DFT results

monoclinic Al2GeSiO7(010) [Cm], 3.9 Å thick film by r2SCAN (remark: doubtful: the cell's symmetry or starting geometry may have kept it from a lower structure) → computed electronic band gap 1.9 eV
4H-ZnSe(10-10) [P6_3mc], 6.9 Å thick film by r2SCAN → computed electronic band gap 2.1 eV; vs lab value: bulk ZnSe (sphalerite, F-43m): band gap = 2.58 eV (at Γ)